DFT results

the sodium gold telluride NaAuTe (space group P6₃/mmc, hexagonal) (+0.5% strain applied along the [0001] axis) was studied in MACE-MPA-0 (machine-learned potential), where its minimum optical phonon frequency ω_min at the Γ point (imaginary modes negative) equals 13.85 cm⁻¹.